{"compound": "PtGeTe", "space_group": "P213", "system": "(001) surface, 15.6 Å film", "method": "DFT-HSE06", "computed lowest direct band-gap energy E_dir [eV]": 0.551}
{"compound": "SrHOBr", "space_group": "C2/m", "system": "(010) surface, 10.6 Å film", "method": "DFT-PBEsol", "computed lowest direct band-gap energy E_dir [eV]": 4.105}
{"compound": "KLiO", "space_group": "Cmce", "system": "(010) surface, 9.5 Å film", "method": "DFT-r2SCAN", "computed lowest direct band-gap energy E_dir [eV]": 2.169}
{"compound": "Re2S3Se", "space_group": "P-1", "method": "N12-SX", "computed lowest direct band-gap energy E_dir [eV]": 1.683, "directional harmonic mean hole mass ⟨1/mh*⟩⁻¹ [m_0]": 1.279}